Simulation summary

Compound & System & Functional & Remark & Result \\
\hline
gas-phase dissociative electron attachment e⁻ + SiF3(OiPr) → SiF2(OiPr)⁻ + F & - & ωB97M-V//ωB97X-D3(BJ) & not checked against measurements & 0 K thermochemical threshold energy 4.87 eV \\
hydrogenated amorphous silicon nitride (SiN:H) with 20% H (modelled as Si44N62H26) & reaction Si-N + H2 → Si-H + H-N of one molecule with one Si-N bond, at one 1.75 Å bond picked for a low transition state, with the attacked Si bonded to 4 N, and the leaving N to 3 Si at angles of 116° and 133° to the bond & r²SCAN+rVV10 & the glass is a bond-switching model; the attacked bond doesn't fully break & ZPE correction to the reaction energy (from the gas-phase molecule and pristine glass) 0.30 eV \\
gas-phase ion-pair formation e⁻ + YCl2(NEtMe) → YCl(NEtMe)⁺ (rearranged) + Cl⁻ + e⁻ & - & B2GP-PLYP-D3(BJ)//ωB97X-D3(BJ) & not checked against measurements & 0 K thermochemical threshold energy 7.41 eV \\
amorphous In-Ga-Zn oxide (In:Ga:Zn = 4:2:3) & In atom (bonded to 6 O; 3.83 Å from the defect) at an O vacancy holding one H (charge -1; as H on metal; the missing O was bonded to 1 In, 1 Ga and 2 Zn; nearest metals In at 1.4 Å, In at 2.1 Å, In at 2.1 Å, Zn at 3.0 Å and Ga at 3.4 Å) & LAK on r²SCAN geometries & such values missed their lab check, which had only other elements; a learned potential made the glass; metals trap two of the electrons, and in HSE06 such forms are almost never as stable as charge +1 & ¹¹⁵In NMR quadrupolar coupling parameter C_Q -271 MHz \\
InGaZnO$_4$ (amorphous, low density, 4.75 g/cm³) & 24 Ga atoms, quenched structure 8, no defects & r2SCAN & not checked against measurements; a learned potential made the glass & mean initial-state ΔE$_B$(Ga 1s) for the 23 sites with Ga–O coordination number 4 (zero at the mean of all Ga sites) 0.00 eV \\
the gas-phase dissociative ionization e⁻ + TaF4(NHtBu) → TaF4 + NHtBu⁺ (rearranged) + 2 e⁻ & - & PBE0-D3(BJ)//ωB97X-D3(BJ) & not checked against measurements & 0 K thermochemical threshold energy 8.88 eV \\
an O vacancy with added N near the interface of amorphous SiO2 on amorphous InGaZnO4 & 1.6 Å into the amorphous SiO2 from interface 1 & HISS & one site in one model; shallow levels aren't counted & stable charge state at the a-InGaZnO$_4$ VBM 1 e; most stable charge state when E$_F$ lies at the CBM of a-InGaZnO$_4$ -1 e \\
the hcp Ti(0001) / bcc W(110) junction & listed from the bottom up, matched at 14:15 surface cells, strained by up to 1%, close-packed rows parallel & PBEsol & the same calculation in r2SCAN missed its lab check; an idealized interface & work of adhesion between the lower Ti and the upper W 5.53 J m-2 \\